According to r2SCAN, 3C-silicon carbide [#216] has an energy difference ΔE with respect to the R3m phase of -0.62 meV atom⁻¹.